Computed values

Formula	System	Functional	Remark	Result
hexagonal boron nitride	Mg_B, at the measured lattice, charge 0, spin 1/2, about C1 symmetry, nucleus: B with 3 N at 1.43 to 1.45 Å, 1.43 Å from the atom with the most spin	r²SCAN on HSE06 geometries	-	boron-11 quadrupole coupling constant (QCC) 3.65 MHz; Voronoi atomic spin population ρ 0.003 electrons
amorphous La2Si2O7	reaction Si-O + HCl → Si-Cl + H-O of one molecule with one Si-O bond, at one 1.63 Å bond picked for a low product, with the attacked Si bonded to 4 O, and the leaving O to 1 Si and 3 La at angles of 86°, 89° and 155° to the bond	r²SCAN+rVV10	this method missed its lab check on reaction energies; a learned potential made the glass; other bonds change too; the search is unsure in glasses with a metal; the molecule falls apart with no barrier; includes a lasting rearrangement of the glass	ΔG of reaction at 25 °C, 1 bar per gas 0.49 eV; ΔG of reaction at 400 °C, 1 bar per gas 1.04 eV; ΔG of reaction at 900 °C, 1 bar per gas 1.73 eV
gaseous Mo(CH3)Br3	-	ωB97X-D3(BJ)	-	net dipole moment 1.65 D
surface step Ir(CH2CH)(acac)* → Ir(CH2CH)* + acac* on the Ir(100) surface	acac: acetylacetonate	optB88-vdW//rev-vdW-DF2	this method puts whole depositions too far uphill	surface reaction energy ΔE, each adsorbate in its own cell 0.04 eV
OH-terminated α-cristobalite SiO2(101) with 4.9 single Si-OH groups per nm²	band of the bend of CH bonded to two C and Ru (mixed with the C-C stretch of CH bonded to two C and Ru; the 3rd highest in wavenumber of 5 such; 2 modes per cell) at the reacting site before the step O-Ru(C5H5)* + H2O + H2O → O-Ru(OH)* + CpH + H2O (earlier: RuCp2 binds at O-H and loses Cp as CpH), 1.6 nm² supercell	r²SCAN+rVV10	such values missed their lab check in r2SCAN+rVV10	ω_harm (lowest mode of the band) 1052 cm⁻¹; max. harmonic freq. in the band 1057 cm⁻¹
Pt_5 cluster on β-Si3N4(10-10) with 4.5 NH2 and 4.5 NH groups per nm²	lowest-energy isomer identified, without surface reaction	r²SCAN+rVV10	this method missed its lab check; an atom lies within the surface; may include a change of the surface itself; a lower flat form between the capping groups may have been missed; the flat form isn't level	energy per atom to break the cluster up completely into isolated adatoms on the surface 1.48 eV
gaseous SnMe(SiH3)	name: methyl(silyl)tin	binary-encounter-Bethe (BEB) theory on G0W0 levels//ωB97X-D3(BJ)	not checked against measurements	total electron-impact ionization cross section at 10 eV 0.781 Å²; total electron-impact ionization cross section at 12 eV 1.83 Å²; total electron-impact ionization cross section at 15 eV 3.90 Å²; total electron-impact ionization cross section at 20 eV 7.33 Å²; total electron-impact ionization cross section at 30 eV 11.3 Å²; total electron-impact ionization cross section at 50 eV 13.3 Å²
Y adatom on W(100)	-	RPBE	the same calculation in r2SCAN+rVV10 missed its lab check on barriers	minimum activation energy for surface diffusion by hopping 0.705 eV; hopping diffusion barrier E_hop along the next-easiest direction after the easiest 1.010 eV
rock-salt MgO with 2 Al in place of Mg and 2 N in place of O in a 16 f.u. cell	lowest arrangement found, stress-free, space group Fmmm	r²SCAN+rVV10	not checked against measurements	mean bond distance around Mg 2.096 Å; shortest Mg–X bond (X = any bonded atom) 2.066 Å; effective coordination number (ECoN) of Mg 6; largest magnesium shift from the ideal position 0.05 Å; mean bond distance around Al 2.011 Å; shortest Al–X bond (X = any bonded atom) 1.942 Å
amorphous InZnO_x (In/Zn = 2/1)	In atom (bonded to 4 O; 2.57 Å from the defect) at interstitial H (charge +1; as a hydroxyl; nearest metals In at 2.6 Å, In at 2.6 Å, In at 2.6 Å, In at 2.7 Å and Zn at 2.8 Å)	HSE06 on r²SCAN geometries	such values missed their lab check, which had only other elements; a learned potential made the glass; includes a lasting rearrangement of the glass; the sign means little, as η is near 1	¹¹⁵In NMR quadrupolar coupling parameter C_Q -423 MHz
layered hexagonal (held flat) GaN with Li on 8.33% of the cation sites and Si on 16.7% of the cation sites	stress-free, one quasi-random Ga36Si8Li4N48 cell	DFT (LDA)	the same calculation in HSE06 missed its lab check	calculated band gap Eg (counting any defect levels) 1.1 eV
clean anatase TiO2(101)	C atom (bonded to O and 2 C) of intact adsorbed acetone, adsorbed at a surface density of 0.86 × 10¹⁴ per cm²	r²SCAN ΔSCF on r²SCAN+rVV10 geometries	less sure, as electrons probably drifted into a level that the hole pulls down	C 1s BE (vs. E_vac of the adsorbate-free surface, one-point calibration to experiment) 293.83 eV
unmodified aluminum (111)	ordered monolayer of the alkyne C8H6 (R-C≡CH → RCC* + ½ H2, R = phenyl), packing density 3.63 molecules/nm², 1 per supercell	optB88-vdW on rev-vdW-DF2 geometries	this kind of calculation missed its lab check; such changes were mostly too negative; noisy by about 0.05 eV; a thicker slab binds a little more weakly	work-function modification Δϕ due to the coating -0.95 eV
single Rh adatom at a close-packed step of Nb(110)	-	DFT-PBEsol	-	adatom energy at the step bottom relative to the terrace -0.677 eV
the first intermediate in the aqueous cleavage of the Si-O bond of SiF3-OTi(OH)3 (a cluster model of a silicate of Ti) by HF2⁻	3 further explicit waters, etchant at 1 mol/L, associative path; at this point: adduct	ωB97M-V/SMD//B3LYP-D4	-	Wiberg bond index of the Si–O bond to the leaving group 0.70; IAO partial charge of the central Si 2.04 e; IAO partial charge of the leaving oxygen atom -0.85 e
bare Si(001) slab with 2×1 surface periodicity	reaction H2O(g) → OH* + H* (dissociative adsorption) at facing atoms of two dimer rows (bare Si and bare Si), 2.36 nm² surface cell	rev-vdW-DF2//r²SCAN+rVV10	not checked against measurements	binding energy of the reactant to the surface (negative if bound) -0.81 eV
hexagonal lanthanum oxide	H_i-V_O associate, charge -3, spin 1, on the O site with 4 La at a mean 2.39 Å, about C3v symmetry, nucleus: La with 1 H at 2.29 Å and 6 O at 2.39 to 3.01 Å, with the most spin, mean of 3 alike	hybrid DFT (HSE06)	hardly checked against measurements for such a metal; not fully relaxed; the orbital term is left out, and may be large; the isotropic part lacks core polarization	principal ¹³⁹La hyperfine coupling of smallest magnitude 48.4 MHz; intermediate-magnitude principal value of the ¹³⁹La hyperfine tensor 64.1 MHz; lanthanum-139 principal hyperfine constant Azz (largest in magnitude) 65.4 MHz
gaseous AuCl3	name: gold trichloride	ωB97M-V//ωB97X-D3(BJ)	-	EA_adiab 4.61 eV
amorphous In-Ga-Zn oxide (In:Ga:Zn = 3:2:1)	Ga atom (bonded to 4 O; 3.87 Å from the defect) at interstitial H (charge -1; as a hydroxyl; nearest metals Ga at 2.4 Å, In at 2.5 Å, In at 2.8 Å, In at 3.0 Å and In at 3.6 Å)	LAK on r²SCAN geometries	such values missed their lab check; a learned potential made the glass; it may ionize in a larger cell; metals trap two of the electrons, and in HSE06 such forms are almost never as stable as charge +1	quadrupole interaction constant C_Q of the ⁷¹Ga nucleus 14.9 MHz
amorphous mixed oxide of indium, gallium and zinc in the atomic proportions 1:1:2	Zn atom (with a share of the trapped electrons; neighbours O at 1.99, 2.02 and 2.13 Å; nearest metal Zn at 2.50 Å; 1.62 Å from the defect) at an O vacancy (charge 0; the missing O was bonded to 1 In and 2 Zn; nearest metals Zn at 1.6 Å, Zn at 1.6 Å, In at 2.1 Å, Zn at 2.8 Å and In at 3.0 Å)	HSE06 ΔSCF on r²SCAN geometries	not checked against measurements; a learned potential made the glass	ΔBE(Zn 2p) relative to the Zn mean in the defect-free film -0.21 eV
Cl adsorbed on the Si-terminated (112) surface of tetragonal WSi2 with 14.5 preadsorbed F atoms per nm²	1.24 nm² surface supercell	optB88-vdW//rev-vdW-DF2	the same calculation in rev-vdW-DF2 missed its lab check on clean surfaces; the surface itself rearranges; the layer rearranges into a lower form than its reference; the layer has a lower arrangement that the search missed; may include a further rebuilding of the surface	adsorption energy, with more negative values meaning stronger binding -2.80 eV
amorphous GaZnO_x (Ga/Zn = 1/5)	O atom (neighbours Ga at 1.87 Å (which has 4 O), Zn at 1.99 Å (4 O), Zn at 2.01 Å (3 O), Zn at 2.05 Å (5 O); 3.15 Å from the defect) at an O vacancy holding one H (charge +1; as H on metal; the missing O was bonded to 2 Ga and 1 Zn; nearest metals Ga at 1.7 Å, Zn at 2.0 Å, Ga at 2.9 Å, Zn at 3.1 Å and Ga at 3.4 Å)	DFT (r2SCAN)	such values missed their lab check; a learned potential made the glass	NQCC C_Q for ¹⁷O 1.68 MHz; asymmetry ηQ of the quadrupole coupling tensor 0.11
a-InGaZnO4 with 6.9 surface OH sites per nm²	band of the Zr-O stretch of O bonded to two Zn and Zr (mixed with the symmetric Zn-O stretch of O bonded to two Zn and Zr; one mode per cell) at the reacting site after the step O-ZrCl3* + H2O → O-ZrCl2(OH)* + HCl (earlier: ZrCl4 binds at O-H and loses Cl as HCl), 1.2 nm² supercell	r²SCAN+rVV10	such values missed their lab check in r2SCAN+rVV10; one small patch, and a learned potential made the glass; other bonds also changed, which the equation doesn't show; the product may have lower forms	harmonic vibrational frequency 700 cm⁻¹; harmonic frequency with H replaced by D 700 cm⁻¹
splitting of adsorbed Ta(CH3O)4(NH3) into adsorbed Ta(CH3O)4(NH2) and one hydrogen adatom on the nitrogen-terminated (10-11) plane of epsilon-phase TaN	-	r²SCAN+rVV10//rev-vdW-DF2	this method puts whole depositions too far uphill; a bond is so stretched that an adsorbate may be little more than its pieces	surface reaction energy ΔE, each adsorbate in its own cell -0.94 eV